Calculated properties

gaseous SbH2(NH2), name: amidodihydridoantimony / ωB97M-V//ωB97X-D3(BJ) / change in the cation's energy on relaxing from the neutral's geometry -1.03 eV
gaseous NiOBr, name: bromooxonickel / ωB97M-V//ωB97X-D3(BJ) (remark: spin-contaminated) / change in the cation's energy on relaxing from the neutral's geometry (the cation is rearranged) -0.81 eV
gaseous SiFI2, name: fluorodiiodosilyl radical / ωB97M-V//ωB97X-D3(BJ) / change in the cation's energy on relaxing from the neutral's geometry -1.03 eV / change in the anion's energy on relaxing from the neutral's geometry -0.97 eV
gaseous AsF3, name: arsenic trifluoride / ωB97M-V//ωB97X-D3(BJ) / change in the cation's energy on relaxing from the neutral's geometry -0.47 eV
gaseous InMe(NMe3), name: methyl(trimethylamine)indium / ωB97M-V//ωB97X-D3(BJ) / change in the cation's energy on relaxing from the neutral's geometry -0.34 eV
gaseous BH(PH3), name: hydrido(phosphine)boron / ωB97M-V//ωB97X-D3(BJ) / change in the cation's energy on relaxing from the neutral's geometry -0.29 eV / change in the anion's energy on relaxing from the neutral's geometry -0.25 eV
gaseous ZnHCl, name: chlorohydridozinc / ωB97M-V//ωB97X-D3(BJ) / change in the cation's energy on relaxing from the neutral's geometry -0.20 eV
gaseous Pt(PMe3), name: (trimethylphosphine)platinum / ωB97M-V//ωB97X-D3(BJ) / change in the cation's energy on relaxing from the neutral's geometry -0.18 eV
gaseous Zn(SiCl3)Cl, name: chloro(trichlorosilyl)zinc / ωB97M-V//ωB97X-D3(BJ) / change in the cation's energy on relaxing from the neutral's geometry -0.61 eV / change in the anion's energy on relaxing from the neutral's geometry -1.12 eV
gaseous TaHCl, name: chlorohydridotantalum / ωB97M-V//ωB97X-D3(BJ) (remark: a ground state's spin is unsure) / change in the cation's energy on relaxing from the neutral's geometry -0.40 eV / change in the anion's energy on relaxing from the neutral's geometry -0.16 eV
gaseous ReO2Me, name: methyldioxorhenium / ωB97M-V//ωB97X-D3(BJ) / change in the cation's energy on relaxing from the neutral's geometry -0.27 eV / change in the anion's energy on relaxing from the neutral's geometry -0.67 eV
gaseous GaMeBr2, name: dibromo(methyl)gallium / ωB97M-V//ωB97X-D3(BJ) / change in the cation's energy on relaxing from the neutral's geometry -0.70 eV
gaseous Ir(PMe3), name: (trimethylphosphine)iridium / ωB97M-V//ωB97X-D3(BJ) / change in the cation's energy on relaxing from the neutral's geometry -0.18 eV
gaseous PtO2, name: platinum dioxide / ωB97M-V//ωB97X-D3(BJ) (remark: spin-contaminated) / change in the cation's energy on relaxing from the neutral's geometry -0.04 eV
gaseous ZnH(CF3), name: hydrido(trifluoromethyl)zinc / ωB97M-V//ωB97X-D3(BJ) / change in the cation's energy on relaxing from the neutral's geometry -0.88 eV
gaseous TaCl2(NMe2), name: dichloro(dimethylamido)tantalum / ωB97M-V//ωB97X-D3(BJ) (remark: a ground state's spin is unsure; spin-contaminated) / change in the cation's energy on relaxing from the neutral's geometry -0.11 eV / change in the anion's energy on relaxing from the neutral's geometry -0.38 eV
gaseous TaO2, name: tantalum dioxide / ωB97M-V//ωB97X-D3(BJ) / change in the cation's energy on relaxing from the neutral's geometry -0.09 eV / change in the anion's energy on relaxing from the neutral's geometry -0.03 eV
gaseous BMeBr2, name: dibromo(methyl)borane / ωB97M-V//ωB97X-D3(BJ) / change in the cation's energy on relaxing from the neutral's geometry -0.44 eV
gaseous BrF4, name: bromine tetrafluoride / ωB97M-V//ωB97X-D3(BJ) / change in the cation's energy on relaxing from the neutral's geometry -1.68 eV / change in the anion's energy on relaxing from the neutral's geometry -1.29 eV
gaseous ZrF(OH), name: fluoro(hydroxo)zirconium / ωB97M-V//ωB97X-D3(BJ) (remark: a ground state's spin is unsure; not a one-electron transition, so may not be a spectrum's first strong band) / change in the cation's energy on relaxing from the neutral's geometry -0.19 eV
gaseous InFBr2, name: dibromofluoroindium / ωB97M-V//ωB97X-D3(BJ) / change in the cation's energy on relaxing from the neutral's geometry -0.67 eV / change in the anion's energy on relaxing from the neutral's geometry -1.19 eV
gaseous BHI, name: hydridoiodoboron / ωB97M-V//ωB97X-D3(BJ) / change in the cation's energy on relaxing from the neutral's geometry -1.06 eV
gaseous InOBr, name: bromooxoindium / ωB97M-V//ωB97X-D3(BJ) / change in the cation's energy on relaxing from the neutral's geometry (the cation is rearranged) -0.73 eV / change in the anion's energy on relaxing from the neutral's geometry -1.07 eV
gaseous GeMe2Br, name: bromodimethylgermanium / ωB97M-V//ωB97X-D3(BJ) / change in the cation's energy on relaxing from the neutral's geometry -1.06 eV / change in the anion's energy on relaxing from the neutral's geometry -0.81 eV
gaseous SbH2(NHMe), name: dihydrido(methylamido)antimony / ωB97M-V//ωB97X-D3(BJ) / change in the cation's energy on relaxing from the neutral's geometry -0.75 eV
gaseous Hf(SH)3, name: tris(sulfanyl)hafnium / ωB97M-V//ωB97X-D3(BJ) / change in the cation's energy on relaxing from the neutral's geometry -0.36 eV / change in the anion's energy on relaxing from the neutral's geometry (the anion is rearranged) -2.41 eV
gaseous GaCl3(NH3), name: amminetrichlorogallium / ωB97M-V//ωB97X-D3(BJ) / change in the cation's energy on relaxing from the neutral's geometry -0.84 eV / change in the anion's energy on relaxing from the neutral's geometry (the anion is in loosely held pieces) -0.76 eV
gaseous ZrCl3(NC4H8), name: trichloro(pyrrolidino)zirconium / ωB97M-V//ωB97X-D3(BJ) / change in the cation's energy on relaxing from the neutral's geometry -0.79 eV / change in the anion's energy on relaxing from the neutral's geometry -0.55 eV
gaseous Rh(thd)(CO)2, name: dicarbonyl(2,2,6,6-tetramethyl-3,5-heptanedionato)rhodium / ωB97M-V//ωB97X-D3(BJ) / change in the cation's energy on relaxing from the neutral's geometry -0.33 eV
gaseous Ir(O2CH)3, name: tris(formato)iridium / ωB97M-V//ωB97X-D3(BJ) / change in the cation's energy on relaxing from the neutral's geometry -0.19 eV
gaseous Sb(NH2)3, name: triamidoantimony / ωB97M-V//ωB97X-D3(BJ) / change in the cation's energy on relaxing from the neutral's geometry -0.60 eV
gaseous MoOCl4, name: tetrachlorooxomolybdenum / ωB97M-V//ωB97X-D3(BJ) / change in the cation's energy on relaxing from the neutral's geometry -0.95 eV / change in the anion's energy on relaxing from the neutral's geometry -0.28 eV